{"compound": "infinite-layer SrCuO2", "space_group": "P4/mmm, No. 123", "system": "sheared by +6.75% between the [110] and [001] axes", "method": "SOGGA", "average DOS within approximately ±0.2 eV of the Fermi level [states/eV per atom]": 0.177, "⟨vF⟩ [10⁵ m/s]": 6.771, "strain energy Es [meV per atom]": 10.35, "shearing stress [GPa]": 3.807}